Within TASK on r2SCAN geometries, InGaZnO4 (space group R3m) with 4% Si substitution on the Zn sublattice (4.9×10²⁰ cm⁻³) (crystal with Ga and Zn in separate layers, periodic array of neutral dopants, at the undoped r2SCAN lattice, site symmetry m, no spin-orbit coupling) (remark: the same calculation in HSE06 missed its lab check) is found to have a Fermi energy EF above the valence-band maximum (VBM) of 3.650 eV, an absorption-edge blueshift of 0.988 eV, an electron optical effective mass of 0.424 m_e and an unscreened Drude plasma energy of 1.79 eV.

rutile-phase GeO2 (space group P42/mnm) with 3.12% of the O atoms replaced by F (2.2×10²¹ cm⁻³) (periodic array of neutral dopants, at the undoped r2SCAN lattice, no spin-orbit coupling) was studied in r2SCAN (remark: the same calculation in HSE06 missed its lab check), where its Fermi energy EF above the valence-band maximum (VBM) equals 3.906 eV, its absorption-edge blueshift equals 1.754 eV, its electron optical effective mass equals 0.561 m_e and its unscreened Drude plasma energy equals 2.35 eV.